First-principles data

* glassy InGaZnO4, In atom (bonded to 5 O; 3.45 Å from the defect) at an O vacancy (charge 0; the missing O was bonded to 1 Ga and 2 Zn; nearest metals Zn at 1.6 Å, Ga at 1.7 Å, Zn at 1.8 Å, Zn at 2.7 Å and Zn at 3.3 Å): r²SCAN (remark: not checked against measurements; a learned potential made the glass; with the core hole its sign may differ) initial-state chemical shift of the In 1s binding energy from its mean in the defect-free film -0.07 eV, initial-state chemical shift of the In 1s XPS binding energy from the same atom's defect-free value 0.00 eV
* amorphous phase of In-Ga-Zn-O with 5:1:6 cation stoichiometry, In atom (bonded to 6 O; to 5 O without the defect; 2.95 Å from the defect) at interstitial H (charge -1; as a hydroxyl; nearest metals Zn at 2.3 Å, In at 2.6 Å, In at 2.8 Å, Zn at 2.9 Å and In at 2.9 Å): r²SCAN (remark: not checked against measurements; a learned potential made the glass; it may ionize in a larger cell; metals trap two of the electrons, and in HSE06 such forms are almost never as stable as charge +1; without the cell's charged background, about 0.2 eV higher per unit of positive charge; with the core hole its sign may differ) initial-state chemical shift of the In 1s binding energy from its mean in the defect-free film -0.10 eV, initial-state chemical shift of the In 1s XPS binding energy from the same atom's defect-free value -0.07 eV